DFT results

Ta2TiN3 (#8) by DFT (PBEsol) -> lowest optical-branch frequency at the BZ center (negative for an imaginary mode) 163.9 cm-1, λep 0.301, electron MFP at 300 K 5.525 nm
CoB (Pnma), +3% biaxial strain in the (010) plane, other dimensions held by DFT (r2SCAN) (remark: without LO-TO splitting) -> highest Γ-point phonon frequency 717 cm-1
ordered Ga0.5Al0.5P0.5Sb0.5 (#156) by DFT (PBEsol) -> elastic stiffness coefficient c33 139.8 GPa, elastic stiffness coefficient c44 28.67 GPa, Hill-averaged Poisson ratio 0.266, estimated Vickers hardness (empirical correlation) 5.555 GPa, aggregate compressional wave velocity VP 5.193 km/s, polycrystalline transverse sound velocity 2.934 km/s
Sc3Zn2Ga (#123) by HSEsol -> DOS within ~0.2 eV of EF 0.499 states/eV per atom
ordered Hg0.25Cd0.75S0.25Te0.75 (#160) by DFT (PBEsol) (remark: without LO-TO splitting) -> highest Γ-point phonon frequency 261 cm-1
K2PbGeBr6 (R3), at 6 GPa by DFT (LDA) -> atomic volume 26.1 Å³ per atom
Ba3Al2Zn (P4/mmm) by AM05 -> DOS within ~0.2 eV of EF 0.774 states/eV per atom
ordered Ba2MgSb1.5As0.5 (#8) by mBEEF -> atomic volume 37.2 Å³ per atom